Calculated properties

* Ca2Au3Sb (space group Pmm2): r2SCAN with spin-orbit coupling Fermi-surface-averaged spin splitting in r²SCAN 79 meV
* Zr3O (space group R-3c): DFT-PBEsol isochoric thermal pressure coefficient γV at 300 K calculated with PBEsol 2.80 MPa/K, magnitude of (∂P/∂T)_V at 300 K from PBEsol 2.80 MPa/K
* K3NaBe2F8 (space group P-3m1): r2SCAN+rVV10 atomic volume 13.4 Å³/atom
* Ga4GeS4 (space group I-4), wavelength: 1550: at 1550 nm, r2SCAN carried to HSE06's gap by Miller's rule largest effective NLO coefficient among phase-matching directions at 1550 nm 0.00 pm/V, d_eff²/n³ for phase-matched SHG at 1550 nm 0.00 pm²/V², powder SHG coefficient at 1550 nm 23.68 pm/V, maximum second-order NLO coefficient d with the second harmonic co-polarized with the 1550 nm pump 32.35 pm/V
* Ba7Ga2(PO4)6 (space group R3): DFT-HSE06 calculated Eg^dir 6.44 eV
* Li2BaSn (space group Pmmn): r2SCAN+rVV10 net spin moment 0.00 μ_B/atom
* AgAuAl2Se4 (space group I-4): DFT-r2SCAN net spin moment 0.00 μ_B/atom
* rock salt lanthanum monotelluride: DFT-r2SCAN electrical resistivity due to phonon scattering at 300 K in the direction of highest conductivity, calculated with r²SCAN 29.60 micro-ohm cm, resistivity anisotropy ρ_max/ρ_min (r2SCAN) 1, phonon-limited resistivity at 77 K from the Ziman formula (r2SCAN) 6.51 micro-ohm cm, r2SCAN phonon-limited TCR at 300 K 0.34 % per K, Drude relaxation time at 300 K (r2SCAN) 6.8 fs, r2SCAN plasma frequency 4.94 eV